Computed values

The reaction C4H10O3P* + H2 → BuPO3H2 + H* at a full inhibitor layer of butylphosphonic acid (bound by BuPO3H2 → PC4H10O3* + ½ H2; 5.4 per nm²) on bare copper(111) (simulation cell cross-section 1.48 nm²) was studied in rev-vdW-DF2//r2SCAN+rVV10 (remark: r2SCAN+rVV10 missed its lab check on layers' densities and losses; the saddle may be that of another motion; the top comes before the co-reactant splits), where its transition-state energy referenced to the reactants at infinite separation equals 0.96 eV.
Within optB88-vdW//r2SCAN+rVV10, the reaction N-H* + Mo(NtBu)2(NMe2)2 → N-Mo(NtBu)2(NMe2)* + HNMe2 (Mo(NtBu)2(NMe2)2 = bis(tert-butylimido)bis(dimethylamido)molybdenum) at a full inhibitor layer of acetic acid (bound by AcOH + NH2* → C2H3O2* + NH3; 4.3 per nm²) on a-Si3N4 with 4.3 NH2/nm² and 4.3 NH/nm² (simulation cell cross-section 1.16 nm²) (remark: not checked against measurements; an unconfirmed saddle; its edge-sharing tetrahedra may be unusually reactive; one patch of a glass that a learned potential made; the slab has a lower form) is found to have a transition-state energy referenced to the reactants at infinite separation of 0.94 eV and a TS energy on the inhibited surface relative to that on the uninhibited surface, each at its best site of 1.51 eV.